{"compound": "Zr2N", "space_group": "P42/mnm", "system": "(001) surface, 4.9 Å thick film", "method": "rev-vdW-DF2", "E_vac − E_F [eV]": 3.52}
{"compound": "ordered Sn0.5Ge0.5O2", "space_group": "Cmmm", "system": "point defect Bi_Ge, on 1 of 4 sublattice sites", "method": "PBEsol", "theoretical widest DOS gap near the Fermi level E_F [eV]": 0.495, "theoretical energy separation between the highest filled and lowest empty states [eV]": 0.000}